First-principles data

formula, system, functional, remark, electron affinity χ [eV]
Zn2PCl, two-dimensional structure, PBE0@PBE, doubtful, 3.21
WSeTe, two-dimensional structure, GGA-PBEsol, doubtful, 3.87
ScGe2SbS5, "two-dimensional structure, +2% uniaxial strain along the shortest lattice vector", GGA-PBE, doubtful, 5.58
molybdenum(IV) selenide, "two-dimensional structure, in-plane εxx = εyy = +3%", PBE0@PBE, -, 3.45
HfSn2S5Se, "two-dimensional structure, in-plane εxx = εyy = +1.5%", GGA-PBEsol, doubtful, 5.69
CdSnBr6, two-dimensional structure, r²SCAN, -, 5.19
gallium monotelluride, "two-dimensional structure, at the lattice parameters of GaSe", revTPSS, -, 3.58
cadmium diiodide, "two-dimensional structure, in-plane εxx = εyy = +2%", GGA-PBE, -, 4.00
TlI, "sheet, +1.5% biaxial strain in its plane", rev-vdW-DF2, -, 2.76
copper indium ditelluride, two-dimensional structure, GGA-PBEsol, -, 4.10
In2SeS, sheet, WC, doubtful, 4.34
WMoS4, sheet, GGA-PBEsol, -, 4.17
AgBiCl4, sheet, GGA-PBEsol, -, 4.60
PbSn3O4, two-dimensional structure, BLYP+SOC, doubtful, 2.64
Zr2Se3S, sheet, GGA-PBE, -, 5.21
tungsten(IV) sulfide, "two-dimensional structure, +4.5% uniaxial strain along the shortest lattice vector", WC, -, 4.16